- SiO2 on (111) silicon, Si atom (bonded to 4 O at 1.60 to 1.62 Å; 4.0 Å from the defect's centre; 2.4 Å into the amorphous SiO2 from the interface) at interstitial H (charge -1; 0.6 Å into the amorphous SiO2 from the interface) in a stack: PBEsol ΔSCF on HSE06 geometries (remark: atoms' shifts narrowly missed their lab check; one small model of the interface; a lower structure may be missing; the frozen core made Si's shifts 12% too large in test molecules; includes this model's interface dipole) Si 2p CLS vs. the average BE inside defect-free Si 2.78 eV, initial-state contribution to the Si 2p core-level shift relative to the mean line position inside the defect-free Si 0.78 eV, final-state contribution to the Si 2p core-level shift relative to the mean line inside defect-free Si 2.00 eV